{"compound": "SrCu2AlSi", "space_group": "Imm2", "method": "r2SCAN meta-GGA", "DOS(E_F) [per eV per atom]": 0.37}